DFT results

RPBE at r2SCAN's lattice gives B on C's site next to B on Si's site in 3C-SiC [F-43m] (3C polytype, charge -1, C3v symmetry) a d_avg(B–C) for the defect B nearest to C (3 C neighbors) of 1.697 Å and a d_avg(B–Si) for the defect B nearest to Si (3 Si neighbors) of 1.936 Å.
RPBE at r2SCAN's lattice gives the silicon-boron pair (Si_C–B_C) in diamond (C) (defect charge +1, point group C3v) an average B–C bond length over 3 bonds to the defect B of 1.527 Å.